According to DFT (PBEsol), the (100) surface of CrIr (Pmma) (6.3 Å film) has a work function of 5.06 eV.

According to HISS, a (100)-oriented surface of monoclinic Ag7In3 (C2/m, #12) (14.6 Å film) has a work function of 4.22 eV.

At the HSE06 hybrid DFT level, the (001) surface of LaIrIn2 (Cmcm) (16.3 Å film) shows a work function of 3.81 eV.

According to r2SCAN meta-GGA, a (010)-oriented surface of monoclinic Pd5Te (C2/m, #12) (11.9 Å film) has a work function of 4.48 eV.

At the DFT (PBEsol) level, a (100)-oriented surface of tetragonal gadolinium ditelluride (P4/nmm, #129) (4.4 Å film) shows a work function of 5.37 eV.

At the HSE06 hybrid DFT level, a (001)-oriented surface of tetragonal Y2ZrSb3 (I4/mmm, #139) (9.0 Å film) shows a work function of 3.43 eV.

According to r2SCAN meta-GGA, a (100)-oriented surface of monoclinic Y2Al3Si2 (C2/m, #12) (14.9 Å film) has a work function of 3.67 eV.

According to SOGGA, the (010) surface of CoNi5Zn6 (Cmmm) (17.4 Å film) has a work function of 4.74 eV.

At the r2SCAN meta-GGA level, a (10-11)-oriented surface of rhombohedral Ti2V2W3 (R-3m, #166) (7.5 Å film) shows a work function of 3.66 eV.

At the HISS level, a sheet of GdTe3 shows a work function of 5.08 eV.

According to r2SCAN+SOC, a (11-20)-oriented surface of trigonal LaAlSi2 (P-3m1, #164) (4.2 Å film) has a work function of 3.80 eV.

At the r2SCAN meta-GGA level, a (10-10)-oriented surface of hexagonal Mg2Ga (P-62m, #189) (18.7 Å film) shows a work function of 3.44 eV.